Simulation summary

PET-OMat-S (machine-learned potential) gives InAu$_4$ [I4/m] an elastic constant C44 of 22.02 GPa, a Poisson's ratio (Hill average) of 0.436, a longitudinal speed of sound in a polycrystal of 2.849 km/s, a transverse speed of sound in a polycrystal of 0.956 km/s and an elastic Debye temperature of 122.0 K.
GGA-PBEsol gives the (100) surface of RuN2 [Pnnm] (10.2 Å film) a density of states within about 0.2 eV of the Fermi level of 0.505 states/eV per atom.
GGA-PBEsol gives a thin (110)-oriented layer of Al$_2$MnCr (~10 Å thick, outermost Al replaced by Cd) a density of states within about 0.2 eV of the Fermi level of 0.606 states/eV per atom.
GGA-PBEsol predicts that the neutral point defect V$_{Ti}$ (site 1 of 2) in Ti$_3$Cu$_2$O$_8$ [C2/m] (supercell size: 26 atoms, reference: pure elements) (remark: not the ground state; doubtful) has a defect formation energy of 11.00 eV.
r²SCAN+rVV10 predicts that ScAcTeO$_6$ (11-20) [P312] (film 5.4 angstroms in thickness) has an electron affinity of 4.06 eV.
PET-MAD-S 1.6+D3(BJ) (machine-learned potential) gives Ta substituting for Ti (next to 3 S and 3 Se) in Ti2Pt3S5Se5 [P1] (1 in 4) a substitution energy of 0.95 eV.
HSE06 predicts that LuBiO4 [C2/c] has a calculated widest gap near the Fermi level of 3.097 eV and a calculated gap between filled and empty levels of 2.265 eV.
HSE06 gives SnGe$_9$Si$_2$ [Cm] a calculated widest gap near the Fermi level of 0.526 eV and a calculated gap between filled and empty levels of 0.526 eV.
HSE06 predicts that W$_2$SrS$_6$ [C2/m] has a calculated band gap of 1.31 eV.
BEEF-vdW gives Ga$_3$PtLa (100) [I4mm] (film 10.8 angstroms in thickness) a calculated band gap of 0.00 eV.
HSE06 gives SrRhNiGa2 [I-4m2] a density of states within about 0.4 eV of the Fermi level of 0.332 states/eV per atom.
r²SCAN gives the point defect C$_{N}$ in RaHN [I4mm] (1-in-8 replacement) a net spin moment of the cell of 1 μB and a largest spin moment on one atom of 0.393 μB.
GGA-PBEsol gives GaCuMn [P-62m] a density of states within about 0.4 eV of the Fermi level of 0.566 states/eV per atom, a spin polarisation near the Fermi level of -38.66 % and a largest spin moment on one atom of 3.011 μB.
LDA gives the neutral point defect V$_{Sn}$ (site 2 of 3) in ordered Sn$_{0.375}$Ge$_{0.625}$ [Pmm2] (32-atom supercell) a density of states within about 0.4 eV of the Fermi level of 0.229 states/eV per atom.
GGA-PBEsol predicts that vanadium at the La position in rhombohedral GaLaO$_3$ (1-in-6 replacement) has a net spin moment of the cell of 2 μB and a largest spin moment on one atom of 1.537 μB.
rVV10 gives Mo$_5$S$_7$SeTe$_2$ [Cm] a lowest optical phonon at the zone centre (negative if imaginary) of 50.21 cm⁻¹.